First-principles data

With rev-vdW-DF2, we obtain for PCl₃ adsorbed on the clean C54 TiSi₂(001) surface (coverage 0.64 per nm², intact) (remark: the thin slab distorts; the surface is metastable, as it has a lower form; at best metastable, as a reacted form is lower in r2SCAN+rVV10) a shortest bond from adsorbate P to surface Ti of 2.44 Å.